DFT results

reaction MoO2(acac)2(g) + 3 H2O(g) → Mo(s) + 7/2 C2H4(g) + 3 HCHO(g) + 3 O2(g), acac: acetylacetonate by optB88-vdW//rev-vdW-DF2 (remark: this method missed its lab check, putting depositions too far uphill) => ΔE_rxn (electronic) 19.57 eV, Gibbs reaction energy at 200 °C, all gases at 1 bar each 14.75 eV, Gibbs reaction energy at 300 °C, all gases at 1 bar each 13.88 eV, Gibbs reaction energy at 400 °C, all gases at 1 bar each 13.02 eV
overall reaction WBr5(g) + (5/4) N2H4(g) = W(s) + (5/4) N2(g) + 5 HBr(g) by rev-vdW-DF2 (remark: this method missed its lab check, putting depositions too far uphill) => ΔE_rxn (electronic) 0.65 eV, Gibbs reaction energy at 200 °C, all gases at 1 bar each -2.55 eV, Gibbs reaction energy at 300 °C, all gases at 1 bar each -3.08 eV, Gibbs reaction energy at 400 °C, all gases at 1 bar each -3.61 eV
Ni(CO)4 (g) + 4 H2O2 (g) = Ni (s) + 4 CO2 (g) + 4 H2O (g) by RPBE//rev-vdW-DF2 (remark: this method missed its lab check, putting depositions too far uphill) => ΔE_rxn (electronic) -14.11 eV, Gibbs reaction energy at 200 °C, all gases at 1 bar each -15.66 eV, Gibbs reaction energy at 300 °C, all gases at 1 bar each -15.98 eV, Gibbs reaction energy at 400 °C, all gases at 1 bar each -16.28 eV
the reaction Ni(iPr-dad)2(g) + AlH3(N(CH3)3)(g) → NiAl(s) + 2 iPr-dad(g) + N(CH3)3(g) + 3/2 H2(g), iPr-dad: 1,4-diisopropyl-1,4-diazabutadiene by rev-vdW-DF2 (remark: this method missed its lab check, putting depositions too far uphill) => ΔE_rxn (electronic) -0.46 eV, Gibbs reaction energy at 200 °C, all gases at 1 bar each -2.51 eV, Gibbs reaction energy at 300 °C, all gases at 1 bar each -2.90 eV, Gibbs reaction energy at 400 °C, all gases at 1 bar each -3.30 eV
the reaction Ir(hfac)(CO)2(g) + Zn(C2H5)2(g) → Ir(s) + Zn(C2H5)(hfac)(g) + C2H4(g) + 2 CO(g) + 1/2 H2(g), hfac: hexafluoroacetylacetonate by rev-vdW-DF2 (remark: this method missed its lab check, putting depositions too far uphill) => ΔE_rxn (electronic) 1.21 eV, Gibbs reaction energy at 200 °C, all gases at 1 bar each -0.75 eV, Gibbs reaction energy at 300 °C, all gases at 1 bar each -1.11 eV, Gibbs reaction energy at 400 °C, all gases at 1 bar each -1.47 eV
reaction 1/2 [CoCl2]2(g) + 1/3 B2H6(g) → Co(s) + 2/3 BCl3(g) + H2(g) by optB88-vdW//rev-vdW-DF2 (remark: this method missed its lab check, putting depositions too far uphill) => ΔE_rxn (electronic) -1.51 eV, Gibbs reaction energy at 200 °C, all gases at 1 bar each -1.91 eV, Gibbs reaction energy at 300 °C, all gases at 1 bar each -1.97 eV, Gibbs reaction energy at 400 °C, all gases at 1 bar each -2.03 eV
net process consuming one RhF6(g) and 3/2 Al(CH3)3(g) and producing 3/4 Al(CH3)2F(g), 3/4 AlF3(g) and 3 CH3F(g) per atom of solid Rh deposited by RPBE//rev-vdW-DF2 (remark: this method missed its lab check, putting depositions too far uphill) => ΔE_rxn (electronic) -9.49 eV, Gibbs reaction energy at 200 °C, all gases at 1 bar each -10.59 eV, Gibbs reaction energy at 300 °C, all gases at 1 bar each -10.84 eV, Gibbs reaction energy at 400 °C, all gases at 1 bar each -11.07 eV
reaction Cu(hfac)(cod)(g) + 3 AlH3(N(CH3)3)(g) → CuAl2(s) + AlH2(hfac)(g) + cod(g) + 3 N(CH3)3(g) + 7/2 H2(g), cod: 1,5-cyclooctadiene, hfac: hexafluoroacetylacetonate by RPBE//rev-vdW-DF2 (remark: this method missed its lab check, putting depositions too far uphill) => ΔE_rxn (electronic) -2.18 eV, Gibbs reaction energy at 200 °C, all gases at 1 bar each -5.16 eV, Gibbs reaction energy at 300 °C, all gases at 1 bar each -5.73 eV, Gibbs reaction energy at 400 °C, all gases at 1 bar each -6.31 eV
the reaction Ni(iPr-amd)2(g) + 2 SiH2I2(g) → NiSi2(s) + 2 CH3CH(CH3)NCHCH3(g) + 2 C2H2(g) + 2 HCN(g) + 3 H2(g) + 4 HI(g), iPr-amd: N,N'-diisopropylacetamidinate by r2SCAN+rVV10//rev-vdW-DF2 (remark: this method missed its lab check, putting depositions too far uphill) => ΔE_rxn (electronic) 11.78 eV, Gibbs reaction energy at 200 °C, all gases at 1 bar each 3.43 eV, Gibbs reaction energy at 300 °C, all gases at 1 bar each 1.97 eV, Gibbs reaction energy at 400 °C, all gases at 1 bar each 0.50 eV
the reaction Mo((CH3)3CN)2(N(CH3)2)2(g) + 5 SiHCl3(g) → MoSi2(s) + 3 SiCl4(g) + 2 CH3C(CH2)CH3(g) + 4 HCN(g) + 6 H2(g) + 3 HCl(g) by optB88-vdW//rev-vdW-DF2 (remark: this method missed its lab check, putting depositions too far uphill) => ΔE_rxn (electronic) 10.13 eV, Gibbs reaction energy at 200 °C, all gases at 1 bar each 0.91 eV, Gibbs reaction energy at 300 °C, all gases at 1 bar each -0.69 eV, Gibbs reaction energy at 400 °C, all gases at 1 bar each -2.29 eV